Simulation summary

[ωB97M-V//ωB97X-D3(BJ)] gaseous AsH2(OEt), name: ethoxyarsine: contribution of arsenic 4p atomic orbitals to the molecular orbital that loses an electron on vertical ionization = 61 %, contribution of arsenic 4s atomic orbitals to the molecular orbital that loses an electron on vertical ionization = 15 %, contribution of hydrogen 1s atomic orbitals to the molecular orbital that loses an electron on vertical ionization = 14 %, contribution of carbon 2p atomic orbitals to the molecular orbital that loses an electron on vertical ionization = 5 %, r_rms (ionized orbital, vertical ionization) = 1.7 angstrom
[TASK] O vacancy defect near the interface of an amorphous Al2O3 film with a β-Ga2O3(-201) substrate, 0.8 Å into the β-Ga2O3 from interface 2, at a site bonded to 3 Ga (remark: one site in one model; a metastable level in HSE06; includes a wider rearrangement of the stack; the same calculation in HSE06 missed its lab check): (+2/+1) charge-state transition level above the valence-band edge of β-Ga2O3 = 2.68 eV